Calculations on CaZrIr6Si4 (space group P6/mmm) (at 9 GPa) with PBE yield a volume of 15.6 Å³ per atom.